A sheet of Sb4Se5S was studied in DFT (r2SCAN) (remark: doubtful: it includes the strain energy of another functional's geometry), where its mixing enthalpy ΔH_mix with respect to Sb2S3 and Sb2Se3 in the same 2D structure equals -3.984 meV per atom.